[r2SCAN meta-GGA] CdSSeZn (P3m1), at 300 K: lattice thermal conductivity within one 100 nm grain (a) = 5.6 W/(m K), lattice thermal conductivity within one 100 nm grain (b) = 5.6 W/(m K), lattice thermal conductivity within one 100 nm grain (c) = 3.8 W/(m K)
[r²SCAN+rVV10] GaSCl (Pmn21), at 300 K: lattice thermal conductivity within one 100 nm grain (a) = 5.5 W/(m K), lattice thermal conductivity within one 100 nm grain (b) = 0.57 W/(m K), lattice thermal conductivity within one 100 nm grain (c) = 2.0 W/(m K)
[r2SCAN meta-GGA] CdMg2O3 (P-3m1), at 300 K: lattice thermal conductivity within one 100 nm grain (a) = 9.1 W/(m K), lattice thermal conductivity within one 100 nm grain (b) = 9.1 W/(m K), lattice thermal conductivity within one 100 nm grain (c) = 3.7 W/(m K)
[r2SCAN meta-GGA] NbO7P2 (P21), at 300 K: lattice thermal conductivity within one 100 nm grain (a) = 2.3 W/(m K), lattice thermal conductivity within one 100 nm grain (b) = 1.7 W/(m K), lattice thermal conductivity within one 100 nm grain (c) = 2.0 W/(m K)
[r²SCAN+rVV10] Al2As3In (Cc), at 300 K: lattice thermal conductivity within one 100 nm grain (a) = 7.0 W/(m K), lattice thermal conductivity within one 100 nm grain (b) = 5.7 W/(m K), lattice thermal conductivity within one 100 nm grain (c) = 6.9 W/(m K)
[r2SCAN meta-GGA] FSTb (P4/nmm), at 600 K: lattice thermal conductivity within one 100 nm grain (a) = 2.3 W/(m K), lattice thermal conductivity within one 100 nm grain (b) = 2.3 W/(m K), lattice thermal conductivity within one 100 nm grain (c) = 1.8 W/(m K)
[r²SCAN+rVV10] BaGdCl5 (C2/c), at 300 K: lattice thermal conductivity within one 100 nm grain (a) = 0.93 W/(m K), lattice thermal conductivity within one 100 nm grain (b) = 0.60 W/(m K), lattice thermal conductivity within one 100 nm grain (c) = 0.90 W/(m K)
[r2SCAN meta-GGA] CdMg2S3 (Fdd2), at 300 K: lattice thermal conductivity within one 100 nm grain (a) = 3.1 W/(m K), lattice thermal conductivity within one 100 nm grain (b) = 2.3 W/(m K), lattice thermal conductivity within one 100 nm grain (c) = 3.0 W/(m K)
[r²SCAN+rVV10] Ba2CaSe4Sr (P2/m), at 600 K: lattice thermal conductivity within one 100 nm grain (a) = 1.6 W/(m K), lattice thermal conductivity within one 100 nm grain (b) = 1.8 W/(m K), lattice thermal conductivity within one 100 nm grain (c) = 1.6 W/(m K)
[r²SCAN+U] ramsdellite MnO2 (Pnma), at 600 K: lattice thermal conductivity within one 100 nm grain (a) = 12 W/(m K), lattice thermal conductivity within one 100 nm grain (b) = 33 W/(m K), lattice thermal conductivity within one 100 nm grain (c) = 9.0 W/(m K)
[r²SCAN+U+rVV10] Cl3CrCs (C2/c), at 300 K: lattice thermal conductivity within one 100 nm grain (a) = 0.55 W/(m K), lattice thermal conductivity within one 100 nm grain (b) = 0.51 W/(m K), lattice thermal conductivity within one 100 nm grain (c) = 1.1 W/(m K)
[r²SCAN+rVV10] O8W2Zr (C2/m), at 300 K: lattice thermal conductivity within one 100 nm grain (a) = 3.1 W/(m K), lattice thermal conductivity within one 100 nm grain (b) = 3.1 W/(m K), lattice thermal conductivity within one 100 nm grain (c) = 1.6 W/(m K)